* HfGeSi2O8 (Pmmm): DFT (PBE) mean clamped-ion dielectric constant 4.252, long-wavelength refractive index n∞ averaged over polarisation directions 2.062
* trigonal molybdenum gallium silicide MoGaSi (P3_212, no. 153): RPBE (remark: doubtful: it includes the strain energy of another functional's geometry) E_form -0.25 eV per atom